1. anhydrous copper nitroprusside (CuFeC5N6O), -1.2% equibiaxial strain in (001): SevenNet-l3i5+D3(BJ) (machine-learned potential) strain energy 1.283 meV atom⁻¹, average of the two in-plane principal stresses (tension taken as positive) -0.740 GPa
2. monoclinic Al3GaN3As in Pm, -0.8% axial strain in the [100] direction: HSE strain energy 0.673 meV atom⁻¹, uniaxial stress σ (positive in tension) -2.020 GPa